Q: What does optB88-vdW give for TiCrB3 [Cmcm] (on the lattice of TiMoB3)?
A: The density of electronic states g(E) within roughly 0.2 eV on either side of the Fermi level is 0.439 states/eV per atom, the spin polarization near the Fermi level is 39.16 % and the max. atomic spin moment ms is 1.302 μB.